According to r2SCAN+rVV10, the reaction Si-Si + CH3OH → Si-OCH3 + H-Si of one molecule with one Si-Si bond in amorphous H12Si108 (a-Si:H, 10 at.% H) (one 2.29 Å bond taken as representative, with the attacked Si bonded to 2 H and 2 Si and the leaving Si bonded to 4 Si at angles of 101°, 103° and 132° to the bond) (remark: not checked against measurements; a learned potential made the glass; some cells of the glass have a lower form) has an insertion energy of the intact molecule from the gas phase to a site beside the bond in the empty glass of 0.90 eV.

At the LAK on r2SCAN geometries level, an In atom (bonded to 5 O; 3.75 Å from the defect) at an O vacancy (charge 0; the missing O was bonded to 4 Zn; nearest metals Zn at 1.6 Å, Zn at 1.7 Å, Zn at 1.8 Å, Zn at 2.0 Å and Zn at 3.4 Å) in non-crystalline In-Zn oxide of metal composition In:Zn = 1:5 (remark: such values missed their lab check, which had only other elements; a learned potential made the glass) shows a ¹¹⁵In quadrupole coupling C_Q (eQV_zz/h) of 235 MHz.

At the HSE06 on r2SCAN geometries level, an H atom (of a hydroxyl; nearest O at 0.980 and 1.88 Å; its O has Ga at 1.82 Å (which has 4 O), Ga at 2.05 Å (6 O)) at interstitial H (charge -1; as a hydroxyl; nearest metals Ga at 2.3 Å, Ga at 2.6 Å, In at 2.7 Å, Ga at 2.8 Å and Ga at 3.1 Å) in non-crystalline In-Ga oxide of metal composition In:Ga = 1:5 (remark: such values missed their lab check, which had only other elements; a learned potential made the glass; metals trap two of the electrons, and in HSE06 such forms are almost never as stable as charge +1) shows a ²H quadrupole coupling constant C_Q of 0.249 MHz and a η (EFG) of 0.04.

At the DFT-PBEsol level, Ge at the bcc Mo Σ3(110) twist grain boundary (areal solute density 1/0.84 nm⁻²) (remark: only its sign in r2SCAN was checked against measurements) shows a Rice-Wang change in cleavage work per impurity atom (negative when embrittling), impurity at its minimum-energy site on either cleaved surface of -1.39 eV.

According to hybrid DFT (HSE06), the germanium–vacancy complex (Ge_Ga–V_Ga) in wurtzite GaN (overall spin moment 2 μB when the defect charge is 0, 1 μB when it is -1) (remark: such energies were too low in their lab check) has a vertical luminescence energy for conduction-band electron capture, initial defect charge 0 of 1.15 eV, a vertical photoionization energy for electron emission from charge state -1 of 2.26 eV, a vertical emission energy for recombination of a valence band hole with the defect in charge state -1 of 0.95 eV and a vertical optical transition energy for hole ionization at q = 0 of 2.06 eV.

According to PBEsol ΔSCF on r2SCAN+rVV10 geometries, a C atom (bonded to O and W, and to 3 W of the surface; C-O 1.38 Å, C-W 2.59 Å, C-surface W 2.02 to 2.29 Å; one of 2 alike) of intact adsorbed W(CO)6 on clean (110) surface of tungsten (adsorbed at a surface density of 0.88 × 10¹⁴ per cm²) (remark: its lab check passed, but had no case like this; partly dissociated, with a bond stretched by over 18%; at best metastable, as a reacted form is lower) has a C 1s core-level binding energy (CLBE, Fermi-level reference, aligned to one measured peak) of 284.60 eV.

At the DFT-PBEsol level, the band of the O-H stretch of weakly hydrogen-bonded OH bonded to Si (mixed with the O-H stretch of hydrogen-bonded OH bonded to Si; one mode per cell) at the reacting site before the step O-H* + O-Si(nPr)Cl2* → (O)2Si(nPr)Cl* + HCl (earlier: Si(nPr)Cl3 binds at O-H and loses Cl as HCl) on amorphous SiO2 with 4.1 OH per nm² (1.5 nm² cell) (remark: one small patch, and a learned potential made the glass) shows an avg. bond length (stretching bonds) of 0.980 Å.

At the transition-state theory on rev-vdW-DF2//r2SCAN+rVV10 level, the etch step (*C)3Si• + NF3(g) → (*C)3SiF + NF2(g) (the dangling bond taking F from NF3) on 4H-SiC(0001) surface with each topmost Si atom terminated by one H atom (0.98 nm² surface cell) (remark: r2SCAN+rVV10 missed its lab check on barriers; on the hexagonally stacked one of this polytype's two terraces; semilocal DFT tends to lower or remove radicals' barriers) shows a log₁₀ of the barrier-crossing rate (s⁻¹ per free site) from the gas phase at 25 °C and 1 Torr of 4.2, a log₁₀ of the barrier-crossing rate (s⁻¹ per free site) from the gas phase at 250 °C and 1 Torr of 3.6 and a log₁₀ of the barrier-crossing rate (s⁻¹ per free site) from the gas phase at 600 °C and 1 Torr of 3.6.

At the r2SCAN+rVV10 level, the etch step Cl(g) → Cl (on the site's own Si), with the surface's P-Si and Si-Cl parted, and Si-Cl formed (the first reaction of Cl• near the Si-Si dimer bond of (*Si)2(*SiCl)SiCl; doped with P; P in place of a subsurface Si, two bonds from the site) on Si(100)-(2×1) surface with every surface dimer terminated by one Cl per atom (1.18 nm² surface cell) (remark: not checked against measurements; without the halogen atom's spin-orbit coupling) shows an energy of reaction, separated reactants to product of -3.17 eV.

At the ωB97X-D3(BJ) level, gaseous Co(MeCp)(C4H6)⁻ (doublet, rearranged, anion of: (butadiene)(methylcyclopentadienyl)cobalt) (remark: a ground state's spin is unsure) shows a ZPVE of 5.332 eV.

According to rev-vdW-DF2 on r2SCAN+rVV10 geometries, one Cs atom on free-standing monolayer InSe with one Se vacancy in the upper face (remark: the same calculation in r2SCAN+rVV10 missed its lab check) has a depth of the deepest binding site below the free-atom energy (positive if bound) of 2.42 eV and a ΔE at the most stable site, relative to an adatom on the defect-free sheet of -0.50 eV.

At the HSE06 on r2SCAN geometries level, an In atom (bonded to 6 O; to 5 O without the defect; 2.75 Å from the defect) at interstitial H (charge +1; as a hydroxyl; nearest metals Zn at 2.4 Å, In at 2.6 Å, Zn at 2.7 Å, In at 2.7 Å and In at 2.8 Å) in non-crystalline In-Zn oxide of metal composition In:Zn = 5:1 (remark: such values missed their lab check, which had only other elements; a learned potential made the glass) shows a ¹¹⁵In quadrupole coupling C_Q (eQV_zz/h) of -251 MHz.